Calculated properties

Task: estimate the r2SCAN result for tetragonal Sr$_2$Al$_7$Si (P-4m2, tetragonal).
Answer: ΔE$_f$ -0.23 eV atom⁻¹

Task: estimate the r2SCAN result for orthorhombic Fe$_3$Ni$_3$Pt$_2$ (Pmmm, orthorhombic).
Answer: ΔE$_f$ -0.24 eV atom⁻¹

Task: estimate the r2SCAN result for monoclinic La$_4$Ni$_2$Cu$_5$ (P2/m, monoclinic).
Answer: ΔE$_f$ -0.15 eV atom⁻¹

Task: estimate the r2SCAN result for orthorhombic TlCuPuS$_3$ (Cmcm, orthorhombic).
Answer: ΔE$_f$ -1.20 eV atom⁻¹

Q: What does r2SCAN+rVV10 give for triclinic C$_8$H$_8$N$_6$O$_{12}$ (P-1, triclinic)?
A: The ΔE$_f$ is -0.28 eV atom⁻¹.

Q: What does r2SCAN give for trigonal TlScSnF$_6$ (P3, trigonal)?
A: The ΔE$_f$ is -3.08 eV atom⁻¹.

Task: estimate the r2SCAN result for hexagonal Hf$_4$ZnSnN$_2$ (P-6m2, hexagonal).
Answer: ΔE$_f$ -1.07 eV atom⁻¹

Q: What does r2SCAN+rVV10 give for orthorhombic ZnF$_2$·4H$_2$O (Pca2$_1$, orthorhombic)?
A: The ΔE$_f$ is -1.39 eV atom⁻¹.

Q: What does r2SCAN give for monoclinic Ba$_3$Ag$_4$Ge$_2$ (C2/m, monoclinic)?
A: The ΔE$_f$ is -0.39 eV atom⁻¹.

Q: What does r2SCAN+rVV10 give for Tl3Hg2Cl7 (I4/mmm)?
A: The ΔE$_f$ is -1.00 eV atom⁻¹.

Q: What does r2SCAN give for monoclinic TaNiB (P2$_1$/m, monoclinic)?
A: The ΔE$_f$ is -0.65 eV atom⁻¹.

Task: estimate the r2SCAN result for Sc4Ni2AlGe4 (C2/m).
Answer: ΔE$_f$ -0.82 eV atom⁻¹

Task: estimate the r2SCAN+rVV10 result for trigonal KGaBiH (P3m1, trigonal).
Answer: ΔE$_f$ -0.34 eV atom⁻¹

Q: What does r2SCAN+rVV10 give for monoclinic Rb$_2$Tl$_2$CdBr$_6$ (C2/m, monoclinic)?
A: The ΔE$_f$ is -1.31 eV atom⁻¹.

Task: estimate the r2SCAN+rVV10 result for rhombohedral K$_3$Ce$_3$TiS$_8$ (R-3m, rhombohedral).
Answer: ΔE$_f$ -1.96 eV atom⁻¹

Task: estimate the r2SCAN result for trigonal Cs$_3$Zn$_2$PaO$_6$ (P-3m1, trigonal).
Answer: ΔE$_f$ -2.24 eV atom⁻¹

Task: estimate the r2SCAN result for monoclinic Pt$_7$Ag$_4$ (C2/m, monoclinic).
Answer: ΔE$_f$ -0.03 eV atom⁻¹

Q: What does r2SCAN give for orthorhombic Ti$_2$Co$_7$ (Fmmm, orthorhombic)?
A: The ΔE$_f$ is -0.15 eV atom⁻¹.

Q: What does r2SCAN give for cubic Fe$_3$Ni$_{20}$B$_6$ (Fm-3m, cubic)?
A: The ΔE$_f$ is -0.23 eV atom⁻¹.

Task: estimate the r2SCAN result for monoclinic SrHgBe$_2$F$_8$ (C2/m, monoclinic).
Answer: ΔE$_f$ -3.19 eV atom⁻¹

Task: estimate the r2SCAN result for orthorhombic Ca$_3$MgIn (Cmcm, orthorhombic).
Answer: ΔE$_f$ -0.30 eV atom⁻¹

Q: What does r2SCAN give for monoclinic AgGe$_2$O$_2$(AsO$_4$) (C2/c, monoclinic)?
A: The ΔE$_f$ is -1.34 eV atom⁻¹.

Task: estimate the r2SCAN+rVV10 result for rhombohedral ZrHTeBr (R3m, rhombohedral).
Answer: ΔE$_f$ -1.14 eV atom⁻¹

Q: What does r2SCAN give for tetragonal Th$_2$Cu (I4/mcm, tetragonal)?
A: The ΔE$_f$ is -0.08 eV atom⁻¹.